Computed values

Task: estimate the DFT (r2SCAN) result for Li3As (Fm-3m).
Answer: formation energy from the elements -0.82 eV per atom
As measured, Li3As (P63/mmc) has a formation enthalpy of -340 kJ/mol.

Task: estimate the DFT (r2SCAN) result for KNa4CuO2Se (#123).
Answer: formation energy from the elements -1.25 eV per atom

Task: estimate the MACE-MPA-0 (machine-learned potential) result for Ru3Ir2Ag (#156).
Answer: formation energy from the elements 0.15 eV per atom

Task: estimate the DFT (LDA) result for Pt4AlGa3 (#229) (remark: doubtful: it includes the strain energy of another functional's geometry).
Answer: formation energy from the elements -0.58 eV per atom

Task: estimate the hybrid DFT (HSE06) result for LiTaTe2 (#194).
Answer: formation energy from the elements -0.69 eV per atom

Task: estimate the DFT (LDA) result for Be4IrAl (F-43m).
Answer: formation energy from the elements -0.59 eV per atom

Task: estimate the TM result for In4AlSb5 (#160).
Answer: formation energy from the elements -0.01 eV per atom

Q: What does DFT (r2SCAN) give for Ba6BiSb2Br3 (#12)?
A: The formation energy from the elements is -1.82 eV per atom.